First-principles data

When Mg4TeS3O16 (space group P-43m) is calculated with DFT (r2SCAN) (remark: doubtful: the cell and its end members may not have kept one structure), the energy of mixing from MgSO4 and MgTeO4 in the F-43m structure is 12.83 meV/atom.